Computed values

HSE06 on r2SCAN geometries predicts that an O atom (bonded to 2 In, 1 Ga and 1 Zn; 2.95 Å from the defect) at an O vacancy holding one H (charge +1; as H on metal; the missing O was bonded to 2 In, 1 Ga and 1 Zn; nearest metals In at 2.1 Å, Zn at 2.2 Å, Ga at 2.2 Å, In at 2.8 Å and Ga at 3.3 Å) in amorphous InGaZnO4 generated with a cooling rate of 3 K/ps (remark: such values missed their lab check; a learned potential made the glass; includes a lasting rearrangement of the glass) has a ¹⁷O C_Q of 3.61 MHz.